First-principles data

[PET-MAD-S 1.6 (machine-learned potential)] AlLiPBr (P63mc): lowest ω_opt(Γ) (< 0 if imaginary) = -63.84 cm-1